DFT results

As₄Be₂GeSi (I4̄), neutral Si vacancy, under silicon-rich conditions
functional: DFT (r2SCAN)
remark: ends as As on Si's site beside a vacancy of As
formation energy: 2.54 eV

ThSi2-type Si₂Y(001) (I4₁/amd), top layer Si, then Y
functional: DFT (r2SCAN)
surface energy σ: 0.85 J/m2